Calculated properties

According to PET-OMAD-S+D3(BJ) (machine-learned potential), silver gallium telluride (No. 122) (strained +3.6% in shear between [100] and [001]) has a lowest optical phonon at the zone centre (negative if imaginary) of 23.39 cm⁻¹.